Simulation summary

reaction of the SiO2 model cluster Si(OH)F2-OSi(OH)3 with OH⁻ and N(CH3)4⁺ in water that breaks the Si–O bond, 3 additional explicit water molecules, 1 M preassociated etchant, associative pathway by ωB97M-V/SMD//B3LYP-D4 (remark: this method missed its lab check; the change with temperature is unreliable) -> overall free-energy barrier ΔG‡ (80 °C, largest climb from the reactants or any earlier minimum) 74.0 kJ/mol, log10 of the reaction rate per bond in 1/s from the Eyring equation at 80 °C with the preassociated etchant complex at 1 M 1.9
O vacancy with added H near the HfO2/GaN(0001) interface, HfO2/GaN interface #1 (Ga-polar, (0001)), 0.8 Å on the amorphous HfO2 side by TASK (remark: one site in one model; the passivant doesn't stay bonded at the defect; includes a wider rearrangement of the stack; the same calculation in HSE06 missed its lab check) -> +3/+1 trap level above the GaN valence band edge 0.86 eV